## amorphous SiO2 surface at a coverage of 4.1 OH per nm², C atom (in a molecule with no bond to the surface; bonded to 3 H and Si; one of 3 alike) of intact adsorbed SiMe3Cl, θ = 0.69 nm⁻²
r2SCAN+rVV10 results
remark: one small patch, and a learned potential made the glass; the surface is metastable, as it has a lower form
C–H bond length: 1.09 angstrom
C–Si bond length: 1.85 angstrom
height above the topmost non-hydrogen atom of the adsorbate-free surface: -1.6 angstrom

## zinc-blende GaAs, Ti_Ga defect, charge +1, defect conc. 1E20 cm-3, w/o free-carrier scattering
PBEsol (partly with r2SCAN force constants) + T-matrix and Boltzmann transport results
remark: the same calculation in r2SCAN missed its lab check on dopants that give free carriers; the defect's scattering is probably a little low; from a small supercell, whose images affect the defect strongly
average inverse relaxation time for phonon-defect scattering at 0.5 THz (force-constant change ΔK only): 0.097 ns⁻¹
average inverse relaxation time for phonon-defect scattering at 1 THz (force-constant change ΔK only): 2.3 ns⁻¹
average inverse relaxation time for phonon-defect scattering at 1.5 THz (force-constant change ΔK only): 23 ns⁻¹
average inverse relaxation time for phonon-defect scattering at 2 THz (force-constant change ΔK only): 63 ns⁻¹
average inverse relaxation time for phonon-defect scattering at 3 THz (force-constant change ΔK only): 41 ns⁻¹
average inverse relaxation time for phonon-defect scattering at 4 THz (force-constant change ΔK only): 10 ns⁻¹

## Ia-3 phase of In2O3 with tin incorporated at 1.56% of its indium sites (4.8×10²⁰ dopants per cm³), ordered array of neutral impurities, 6 nearest-neighbor O, pure host's r2SCAN lattice, local symmetry -3, spin-orbit coupling neglected
LAK on r2SCAN geometries results
remark: the same calculation in HSE06 missed its lab check; another form is close in energy, and other methods may prefer it
calculated bandgap shift of the undoped host with the same number of added electrons and a uniform compensating background: -0.002 eV
optical bandgap increase of the undoped host with as many excess electrons in a homogeneous neutralizing background: 0.820 eV
optical effective mass m*_opt of the dopant-free host with as many extra electrons and a uniform neutralizing background: 0.334 m_e
unscreened plasma frequency of the undoped host with the same number of electrons in a jellium background: 1.40 eV

## clean Ru(0001) vs. AlN(0001) with 75% of the surface Al atoms terminated by NH2 and 25% by NH3, initial uptake of tricarbonyl(trimethylenemethane)ruthenium after the inhibitor (dimethylamino)trimethylsilane (100 Pa; a full layer wherever it stays), precursor partial pressure 10 Pa
transition-state theory on optB88-vdW//r2SCAN+rVV10 (no better than guessing on published processes) results
remark: r2SCAN+rVV10 missed its lab check on sticking probabilities; first steps on ideal surfaces, not a film's selectivity; this approach missed its lab check on selectivity; uptake on AlN may be too low; uptake on Ru(0001) is rough
log10 of the ratio of the uptake rate on Ru(0001) to that on AlN at 150 °C: 2.6
log10 of the ratio of the uptake rate on Ru(0001) to that on AlN at 250 °C: 1.8
log10 of the ratio of the uptake rate on Ru(0001) to that on AlN at 350 °C: 1.2

## unsupported (100) nanosheet comprising 6 cationic layers of m-Hf0.5Zr0.5O2 (P21/c), alternating Hf/Zr planes, (2×1) surface cell, no adsorbates
HSE06 on r2SCAN+rVV10 geometries results
remark: this method missed its lab check; the k-mesh can miss a band edge
ionization energy from the bulk VBM averaged over both surfaces: 8.57 eV

## H2PO4⁻-promoted hydrolytic scission of the Si–N bond of the Si3N4 model cluster Si(NHSiH3)2(NH2)-NH2 in water, explicit solvation by 3 further H2O, 1 mol dm⁻³ etchant, by an associative mechanism
B3LYP-D4/C-PCM results
remark: this method missed its lab check; ωB97M-V's Si-N barriers are far below those from measured etch rates
increase in Gibbs energy at 25 °C across the pair of points setting the barrier in ωB97M-V: 58.8 kJ/mol

## a free-standing (210) film of 7 cation layers cut from antipolar orthorhombic (Pbca) ZrO2, indexed on a 10.1 × 5.3 × 5.1 Å cell, bare
r2SCAN+rVV10 results
remark: not checked against measurements; the k-mesh can miss a band edge
higher of the two faces' vacuum levels minus the valence band edge energy: 5.58 eV
ionization potential (IP) at the face with the lower vacuum level: 5.45 eV
electron affinity (E_vac − EC), higher-E_vac face: 2.01 eV
EA (lower-vacuum-level face): 1.88 eV
calculated bandgap energy (counting any surface states): 3.57 eV

## PdSi in Pnma, N_i defect
r2SCAN meta-GGA results
remark: not checked against measurements
defect formation energy relative to the lowest-energy N site at the Pd-rich limit where a native defect becomes spontaneous: 0.16 eV
defect formation energy relative to the lowest-energy N site at the Si-rich limit where a native defect becomes spontaneous: 1.68 eV
formation energy relative to the most stable N site, at the midpoint of the chemical potential range: 0.92 eV

## an adlayer of NO on Al/Rh-terminated RhAl(110), 1.01 nm² cell
r2SCAN+rVV10//rev-vdW-DF2 results
remark: not checked against measurements; at best metastable in rev-vdW-DF2
average chemisorption or physisorption energy per adsorbate at 15.8 per nm², negative if bound: -1.04 eV

## clean Ru(0001), reaction BuSH → C4H9S* + H* (by C-H scission; BuSH = butanethiol), cell footprint 1.01 nm², gas pressure set to 10 Pa
transition-state theory on r2SCAN+rVV10 results
remark: this method missed its lab check on sticking probabilities; assumes that the H is carried off; with estimated vibrations
log10(net TOF / s⁻¹) at 150 °C, without competing reactions: 4.4
log10(net TOF / s⁻¹) at 250 °C, without competing reactions: 4.4
log10(net TOF / s⁻¹) at 350 °C, without competing reactions: 4.3
log10(net TOF / s⁻¹) at 450 °C, without competing reactions: 4.3

## amorphous hydrogenated silicon carbide (a-SiC:H) containing 42 at.% hydrogen (Si40C44H60 model), reaction Si-CH3 + HCl → Si-Cl + CH4 of one molecule with one Si-CH3 bond, 3 typical bonds, averaged
r2SCAN on r2SCAN+rVV10 geometries results
remark: the same calculation in r2SCAN+rVV10 missed its lab check on reaction energies; the glass is a bond-switching model
reaction energy (relative to the gas-phase molecule and pristine glass, by-product in the gas phase, negative if exothermic): -1.30 eV

## substitutional Sn on the Se site in a freestanding puckered SnSe monolayer
HSE06 hybrid DFT results
remark: such sites, shapes and spins missed their lab check
spin magnetic moment per supercell, charge state +2: 0.0 μB
spin magnetic moment per supercell, charge state +1: 1 μB
spin magnetic moment per supercell, charge state 0: 0.0 μB
spin magnetic moment per supercell, charge state -1: 1 μB
spin magnetic moment per supercell, charge state -2: 0.0 μB

## clean W(110), O atom (in C5MoO5; bonded to C, and to W of the surface; one of 2 alike) of reacted Mo(CO)6 (split into C5MoO5 (on W) and CO (on W)), θ = 0.88 nm⁻²
r2SCAN ΔSCF on r2SCAN+rVV10 geometries results
remark: its lab check passed, but had no case like this; other products may be lower
binding energy of the O 1s photoemission line (zero at the Fermi level, calibrated using one measured line): 530.59 eV

## Zn_Rh substitutional defect 0.8 Å beneath the Si-terminated MnP-type RhSi(011) surface, shortest axis b, longest axis c
RPBE on rescaled rev-vdW-DF2 geometries results
remark: the same calculation in rev-vdW-DF2 missed its lab check on pure metals
Zn-for-Rh substitution energy vs. solid zinc and rhodium: 1.48 eV
energy change on moving the impurity to this site from an equivalent site 3.3 Å below the surface: -0.37 eV

## formation of trigonal-bipyramidal [SnCl5]⁻(aq) from octahedral [SnCl5(H2O)]⁻(aq) (both singlets), balanced with H2O(l)
PBE0-D3(BJ)/SMD//B3LYP-D4 with no outer waters results
remark: not checked against measurements
ΔG°(25 °C): 12.9 kJ/mol

## hydroxylated (-111) surface of monoclinic HfO2 with 2.3 terminal OH/nm² and 2.3 bridging OH/nm², band of the bend of OH bonded to Hf (one mode per cell) at the reacting site before the step O-H* + MoO2Cl2 → O-MoO2Cl* + HCl, cell area 1.3 nm²
r2SCAN+rVV10 results
band composition (share of the assigned motion): 78 %